| formula | case | method | remark | result |
|---|---|---|---|---|
| Cu diffusion along the Σ5(310)[001] STGB in fcc Au | - | DFT (PBEsol) | the same calculation in r2SCAN missed its lab check; may depend on the cell's width | Q along [1-30] (formation + migration) 1.11 eV; change in diffusion activation energy from bulk to boundary (direction of lowest activation energy) -0.45 eV; activation energy in the easiest direction minus the bulk value, plus the segregation energy -0.71 eV |
| Mo self-diffusion along the Σ7 (321)[-111] symmetric tilt grain boundary in bcc Mo | - | RPBE | the same calculation in r2SCAN missed its lab check | Q along [-111] (formation + migration) 2.11 eV; Q along [1-45] (formation + migration) 2.96 eV; change in diffusion activation energy from bulk to boundary (direction of lowest activation energy) -1.84 eV |
| H diffusion along the Σ5(310)[001] STGB in fcc Ag | - | RPBE | the same calculation in r2SCAN missed its lab check | Q along [001] (formation + migration) 0.09 eV; Q along [1-30] (formation + migration) 0.17 eV; change in diffusion activation energy from bulk to boundary (direction of lowest activation energy) -0.05 eV; activation energy in the easiest direction minus the bulk value, plus the segregation energy -0.24 eV |
| Sb diffusion along the Σ5 (310)[001] symmetric tilt grain boundary in fcc Cu | - | DFT (r2SCAN) | this method missed its lab check | Q along [001] (formation + migration) 1.36 eV; Q along [1-30] (formation + migration) 1.46 eV |
| H diffusing along the Σ7 (321) grain boundary with symmetric tilt about [-111] in face-centred cubic Rh | - | DFT (r2SCAN) | this method missed its lab check | Q along [-111] (formation + migration) 0.14 eV; Q along [1-45] (formation + migration) 0.25 eV; change in diffusion activation energy from bulk to boundary (direction of lowest activation energy) -0.24 eV; activation energy in the easiest direction minus the bulk value, plus the segregation energy -0.50 eV |
| Zn diffusion along the Σ5(210)[001] STGB in fcc Al | - | RPBE | the same calculation in r2SCAN missed its lab check | Q along [001] (formation + migration) 0.46 eV; Q along [1-20] (formation + migration) 0.71 eV; change in diffusion activation energy from bulk to boundary (direction of lowest activation energy) -0.71 eV; activation energy in the easiest direction minus the bulk value, plus the segregation energy -0.86 eV |
| W self-diffusion along the Σ3 (111)[1-10] symmetric tilt grain boundary in bcc W | - | DFT (PBEsol) | the same calculation in r2SCAN missed its lab check | Q along [1-10] (formation + migration) 2.12 eV; Q along [11-2] (formation + migration) 2.12 eV; change in diffusion activation energy from bulk to boundary (direction of lowest activation energy) -3.03 eV |
| Ru self-diffusion along the Σ13 (31-40)[0001] symmetric tilt grain boundary in hcp Ru | - | DFT (r2SCAN) | this method missed its lab check | Q along [0001] (formation + migration) 2.51 eV; Q along [5-720] (formation + migration) 2.67 eV |
| Al diffusion along the coincidence interface of Cu(111) with C-terminated 3C-SiC(-1-1-1) | 13:9 lattice match, 13.9° rotation, strains of -1.4% and -1.4% in SiC | DFT (r2SCAN) | this method missed its lab check; an idealized interface | Q along [-101] (formation + migration) 1.01 eV; Q along [1-21] (formation + migration) 1.01 eV; change in diffusion activation energy from bulk to boundary (direction of lowest activation energy) -0.87 eV; activation energy in the easiest direction minus the bulk value, plus the segregation energy -1.15 eV |